First-principles data

crystal & space group & theory & Allen–Dynes logarithmic average frequency [meV] & intrinsic London penetration depth [nm] & intrinsic coherence length ξ_0 [nm] & λ_ep⟨(ħω)²⟩ [meV²] \\
\hline
Ru₂HfAl & Fm3̄m, no. 225 & DFT-PBEsol & 18.2 & 48 & 904 & 179 \\